Cu2HgAl2S5 (space group Cc) by HSE06 (remark: doubtful: it includes the strain energy of another functional's geometry) => total energy with respect to the Cm configuration with 68% unlike-atom pairs 33.98 meV/atom